At the HSE06@PBE level, HfSnO4 (Cmmm) shows a calculated smallest direct gap of 3.940 eV.

At the PBEsol level, a chalcopyrite CaGeN2(110) slab (7.7 Å thick layer) shows a calculated smallest direct gap of 2.005 eV.

At the PBEsol level, Sc2InGaAl2N6 (C2) shows a density of 5.567 g/cm³, a mean distance to the nearest neighbour of 2.089 Å, a lattice constant a of 5.346 Å, a lattice constant b of 9.169 Å, a lattice constant c of 5.343 Å and a β of the conventional cell of 110.0 °.

At the PBE level, a (001) slab of zirconium titanium nitride (Zr2TiN3) (I4/mmm) (20.3 Å thick layer) shows a density of states within about 0.2 eV of the Fermi level of 0.363 states/eV per atom.

According to PBE, Cs2CdCl2F2 (I4/mmm) has a formation energy of -2.03 eV/atom.

At the PBE0@PBE level, Al2NP (P-4m2) shows a calculated band gap of 2.75 eV.

At the r2SCAN level, a rock-salt HfN(001) slab (Fm-3m) (13.6 Å thick layer) shows a density of states within about 0.2 eV of the Fermi level of 0.268 states/eV per atom.

At the PBE level, lithium tantalum niobium oxide (Li2TaNbO6) (R3) shows a lattice constant a of 5.184 Å and a lattice constant c of 13.95 Å.

According to WC, an ordered Ga0.5Al0.5N(11-20) slab (R3m) (9.4 Å thick layer) (remark: doubtful: it includes the strain energy of another functional's geometry) has a surface energy of 2.24 J/m2.

At the MACE-MPA-0 (machine-learned potential) level, BiBa6Na2SbO12 (R-3) shows a volume of 17.7 Å³/atom.

According to PW91, an alpha-quartz SiO2(0001) slab (5.5 Å thick layer) has an ionization potential of 8.08 eV. Experiment gives SiO2 (amorphous) an ionisation energy of 9.4 eV.

At the PBE0@PBE level, a zinc-blende Si0.5Ge0.5(110) slab (11.8 Å film with H-terminated surfaces) shows a calculated smallest direct gap of 2.209 eV.

According to PBEsol, the neutral Nb_Ta defect in potassium tantalum niobium oxide (K3Ta2NbO9) (P4/mmm) (30-atom simulation cell, with respect to the elemental phases) has a formation energy of 0.61 eV.

According to PBEsol, In3SbAs2 (Cmc21) has a shear modulus (Hill average) of 23.16 GPa, a Young's modulus (Hill average) of 60.31 GPa, a highest zone-centre vibration of the computed cell of 214.4 cm⁻¹, a Poisson's ratio (Hill average) of 0.302, a Vickers hardness (empirical estimate) of 3.498 GPa and a longitudinal speed of sound in a polycrystal of 3.802 km/s.

According to PBE, hafnium titanium molybdenum nitride (Hf3Ti2MoN6) (P-62m) (remark: doubtful: it includes the strain energy of another functional's geometry) has a formation energy of -1.51 eV/atom.

According to PBE, the Pb_Al defect in niobium aluminum antimonide (Nb6AlSb) (Pm-3) (25% Pb doping) (remark: doubtful) has a density of states within about 0.4 eV of the Fermi level of 0.977 states/eV per atom.